DFT results

amorphous InGaZnO4 (a-InGaZnO4), Zn atom (neighbours O at 1.88, 1.91, 1.98 and 2.06 Å; nearest metal In at 2.92 Å; 2.21 Å from the defect) at interstitial H (charge +1; as a hydroxyl; nearest metals Zn at 2.2 Å, In at 2.5 Å, In at 2.6 Å, Ga at 2.6 Å and In at 2.7 Å)
functional: HSE06 ΔSCF on r2SCAN geometries
remark: not checked against measurements; a learned potential made the glass; without the cell's charged background, about 0.2 eV higher per unit of positive charge
ΔE_B(Zn 2p) with respect to the pristine-film Zn average: 0.52 eV